{"compound": "Sb2IBrF4", "space_group": "Pm", "method": "HSE06 with spin-orbit coupling", "CB-edge spin splitting Δc from HSE06 [meV]": 271, "HSE06 band-gap energy (SOC included) [eV]": 3.76, "uniaxial share of the spin texture around the valence band maximum, calculated with HSE06 [%]": 87, "HSE06 spin-splitting energy ΔE at the VBM [meV]": 80, "HSE06 valence-band-edge Rashba constant [eV Å]": 0.24, "HSE06+SOC band gap indirectness (E_dir − Eg) [eV]": 0.16}
{"compound": "BaZnAsP", "space_group": "Imm2, no. 44", "method": "HSE06 with spin-orbit coupling", "CB-edge spin splitting Δc from HSE06 [meV]": 0.000, "HSE06 band-gap energy (SOC included) [eV]": 0.40, "HSE06 spin-splitting energy ΔE at the VBM [meV]": 0.000, "αR (CBM, HSE06) [eV Å]": 0.03, "HSE06+SOC band gap indirectness (E_dir − Eg) [eV]": 0.08, "valley splitting at the valence band maximum (HSE06) [meV]": 0.000}